{"compound": "non-crystalline SiO2 bearing 4.1 surface OH groups per nm²", "system": "reaction O-H* + Zr(NMe2)4 → O-Zr(NMe2)3* + HNMe2 (first ligand exchange), 1.45 nm² cell", "method": "r2SCAN+rVV10", "remark": "one patch of a glass that a learned potential made; other bonds change too; the saddle covers only a later part of the step; charges from the smooth valence density", "effective Bader charge at the TS geometry of the O atom taking part in the reaction [e]": -1.55, "effective Bader charge at the TS geometry of the H atom taking part in the reaction [e]": 0.46, "effective Bader charge at the TS geometry of the Zr atom taking part in the reaction [e]": 2.41, "effective Bader charge at the TS geometry of the N atom taking part in the reaction [e]": -1.21}